Computed values

Within r²SCAN-D4/SMD//B3LYP-D4, aq. H2SO5 oxidation of GeH2(OH)-SiH3 (Ge-Si bond, SiGe cluster model) (3 additional explicit water molecules, 1 M preassociated etchant, stepwise oxidation) (remark: this method missed its lab check; the change with temperature is unreliable; ωB97M-V's barriers for Ge and SiGe are far above those from measured etch rates) is found to have a log10 of the Eyring rate per bond in s⁻¹ (80 °C, 1 mol/L of preassociated etchant) of 1.4 and a log10 of the Eyring rate per bond in s⁻¹ (130 °C, 1 mol/L of preassociated etchant) of 1.6. HF attack on cluster-modeled low-k organosilicate (Si(CH3)(OH)2-OSiH3) in water with Si-O bond rupture (2 extra explicit H2O, [etchant] = 1 M, associative pathway) was studied in r²SCAN-D4/SMD//B3LYP-D4 (remark: this method missed its lab check; the change with temperature is unreliable), where its log10 of the Eyring rate per bond in s⁻¹ (80 °C, 1 mol/L of etchant) equals 2.8.